DFT results

Formula & Symmetry & Method & net magnetic moment μ [μ_B/atom] \\
\hline
NiCo3 & Pmmn, no. 59 & HSE06 & 1.6 \\